Simulation summary

Compound & Case & Theory & Remark & Hirshfeld atomic spin moment, In [μ_B] & M_tot [μ_B] \\
\hline
one In adatom on free-standing graphene with a V2(H)4 divacancy, i.e. one H bonded to each of the 4 rim atoms & relaxed adsorption geometry & r2SCAN+rVV10 & the spin state depends on the k-mesh & 0.14 & 1 \\